First-principles data

With DFT-LDA, we obtain for SrCaVO4 (I4mm) a density of states within about 0.2 eV of the Fermi energy of 0.310 states/eV per atom, a spin polarisation in the vicinity of the Fermi level of 76.36 % and a max. atomic spin moment ms of 0.552 μB.

With DFT (PBEsol), we obtain for ZrHfGeN (R3m) (+3% strain applied along the [0001] axis) a density of states within about 0.2 eV of the Fermi energy of 0.386 states/eV per atom, an average electron speed at the Fermi level of 6.525 10⁵ m/s and a stress along the uniaxial loading direction (positive for tension) of 4.056 GPa.

Calculations on Cu2ZnSnO4 (P-3m1) ((0001) biaxial strain, ε = -1%) with DFT-LDA yield a density of states within about 0.2 eV of the Fermi energy of 0.558 states/eV per atom.

Calculations on NiCu2Be (P4/mmm) (with the lattice vectors of NiCu2Zn) with r2SCAN meta-GGA yield a density of states within about 0.2 eV of the Fermi energy of 0.298 states/eV per atom, an average electron speed at the Fermi level of 6.431 10⁵ m/s and a max. atomic spin moment ms of 0.000 μB.

With DFT-LDA, we obtain for SnReS4 (P2/m) (at a pressure of 4 GPa) (remark: doubtful: the average over energy may be far from the value at the Fermi level itself, and can even change the other way) a density of states within about 0.2 eV of the Fermi energy of 0.601 states/eV per atom.

With DFT (PBEsol), we obtain for Ti2VTa2C5 (R-3m) a density of states within about 0.2 eV of the Fermi energy of 0.342 states/eV per atom.

Calculations on GeScGaTe4 (R3m) (on the lattice of GeScSbTe4) with PW91 yield a density of states within about 0.2 eV of the Fermi energy of 0.449 states/eV per atom.

Calculations on Pt3Sn (Pm-3m) (with the lattice vectors of Ti3Sn) with revPBE yield a density of states within about 0.2 eV of the Fermi energy of 0.307 states/eV per atom and an average electron speed at the Fermi level of 2.708 10⁵ m/s.

With r2SCAN meta-GGA, we obtain for beta-tin Si (I41/amd) a density of states within about 0.2 eV of the Fermi energy of 0.331 states/eV per atom and an average electron speed at the Fermi level of 13.09 10⁵ m/s.

Calculations on NiV2 (Fm-3m) with DFT (PBE) yield a density of states within about 0.2 eV of the Fermi energy of 1.928 states/eV per atom, an average electron speed at the Fermi level of 2.307 10⁵ m/s, a second-order elastic constant C11 of 186.5 GPa, a second-order elastic constant C12 of 147.9 GPa and a second-order elastic constant C44 of -5.87 GPa.

With DFT-LDA, we obtain for Si5C4Ge (Cm) (+4.5% shear strain between [100] and [010]) a density of states within about 0.2 eV of the Fermi energy of 0.106 states/eV per atom, an E_strain of 6.497 meV atom⁻¹ and a shear stress of 4.042 GPa.

With DFT (PBE), we obtain for Sc2PBr2Cl (Pmmm) ((010) biaxial strain, ε = -2%) a density of states within about 0.2 eV of the Fermi energy of 0.329 states/eV per atom, an E_strain of 10.37 meV atom⁻¹ and a ⟨σ∥⟩ (tension positive) of -3.421 GPa.